1. β-carborundum, magnesium-for-carbon substitution (Mg$_\text{C}$), charge state +1, 1 unpaired electron, off-center Mg, resembling a vacancy-interstitial pair: r2SCAN (remark: rough, as its electronic state depends on the k-points) distance from Mg to Si (the 3rd nearest Si among the neighbors of Mg and of its starting site) 2.30 Å, stretching force constant between Mg and Si (the 3rd nearest Si among the neighbors of Mg and of its starting site) 10.4 eV/Å², distance from Mg to Si (the 4th nearest Si among the neighbors of Mg and of its starting site) 2.96 Å, stretching force constant between Mg and Si (the 4th nearest Si among the neighbors of Mg and of its starting site) 0.9 eV/Å²